Computed values

Calculations on HfAl₃ in #69 with PET-OMAD-S (machine-learned potential) yield a shear modulus (Hill average) of 80.83 GPa, a Young's modulus (Hill average) of 192.6 GPa, an elastic constant C11 of 187.2 GPa, an elastic constant C12 of 83.71 GPa, an elastic constant C13 of 49.44 GPa and an elastic constant C33 of 197.3 GPa.

Calculations on KMgCl₃ in #221 with DFT-PBEsol yield a shear modulus (Hill average) of 20.17 GPa, a Young's modulus (Hill average) of 50.78 GPa, an elastic constant C11 of 66.62 GPa, an elastic constant C12 of 19.35 GPa and an elastic constant C44 of 18.13 GPa.

Calculations on B2 CaCd in Pm-3m with WC yield a density of states within about 0.2 eV of the Fermi level of 0.657 states/eV per atom and a mean Fermi velocity of 6.936 10⁵ m/s.

In the lab, SrO (Fm-3m) at ambient pressure shows a bulk modulus of 91 GPa. Calculations on NaCl-type SrO (at 12 GPa) with DFT-PBE yield a bulk modulus of 136 GPa.